Computed values

crystal	symmetry	system	method	result
Al$_{2}$Ni	#139	under biaxial strain of +0.5% in the (001) plane	RPBE	D(E) averaged from about 0.2 eV below to about 0.2 eV above E$_{F}$ 0.264 states/eV per atom; average band velocity magnitude at E$_{F}$ 8.089 10⁵ m/s; elastic strain energy 0.700 meV atom⁻¹; direction-averaged in-plane stress σ$_{ip}$ (positive for tension) 1.012 GPa
KLaSn2O6	Amm2	+2% biaxial strain in the (010) plane, other dimensions held	DFT (PBE)	orientationally averaged effective hole mass (harmonic average) 1.732 mₑ; direction-averaged in-plane stress σ$_{ip}$ (positive for tension) 5.401 GPa